{"compound": "a-InGaZnO4 at a low density of 5.53 g/cm³", "system": "O atom (bonded to 1 In, 1 Ga and 2 Zn at 1.94 to 2.22 Å), pristine structure from quench run 1", "method": "r2SCAN with semicore states", "remark": "such values missed their lab check; a learned potential made the glass", "quadrupole coupling C_Q of ¹⁷O [MHz]": -0.83}